Calculated properties

La3CSb (space group P63/mmc, no. 194) by rev-vdW-DF2 (remark: doubtful: it includes the strain energy of another functional's geometry) → energy of formation -0.67 eV/atom
BaSn2O3 (space group Cmcm, no. 63) by SCAN → energy of formation -2.01 eV/atom
LuH2Br (space group R-3m, no. 166) by r²SCAN+D4+SOC → energy of formation -1.29 eV/atom
Y3PdAl3Si2 (space group P-62m) by hybrid DFT (HSE06) (remark: doubtful: it includes the strain energy of another functional's geometry) → energy of formation -0.91 eV/atom
In5Sb3S3 (space group Pmm2, no. 25) by DFT (LDA) (remark: doubtful: it includes the strain energy of another functional's geometry) → energy of formation -0.26 eV/atom
La6SeSO6 (space group R3, no. 146) by DFT (r2SCAN) → energy of formation -3.36 eV/atom
Hf2C (space group R-3m, no. 166) by WC (remark: doubtful: it includes the strain energy of another functional's geometry) → energy of formation -0.74 eV/atom
Pd2Au2Ag3 (space group C2/m) by optB86b-vdW (remark: doubtful: it includes the strain energy of another functional's geometry) → energy of formation -0.09 eV/atom
Ba2Rh (space group P-3m1, no. 164) by DFT (LDA) → energy of formation -0.11 eV/atom
Sr2In2Al (space group C2/m, no. 12) by hybrid DFT (HSE06) (remark: doubtful: it includes the strain energy of another functional's geometry) → energy of formation -0.43 eV/atom
Sr6ZrO8 (space group Fm-3m, no. 225) by rSCAN (remark: doubtful: it includes the strain energy of another functional's geometry) → energy of formation -3.21 eV/atom
AgNi3PdSn (space group R3m, no. 160) by DFT (r2SCAN) → energy of formation 0.06 eV/atom
FeCu3Sb4Te4 (space group Pm, no. 6) by PET-OMat-S (machine-learned potential) (remark: not the ground state) → energy of formation 0.04 eV/atom
Au3In5Sb (space group Imm2) by GAM (remark: doubtful: it includes the strain energy of another functional's geometry) → energy of formation 0.06 eV/atom
cattierite (CoS2) by SCAN (remark: doubtful: it includes the strain energy of another functional's geometry) → energy of formation -0.55 eV/atom; vs experiment: formation enthalpy = -134 kJ/mol (cubic)
V2MnSn5Si (space group C2, no. 5) by DFT (PBEsol) → energy of formation 0.11 eV/atom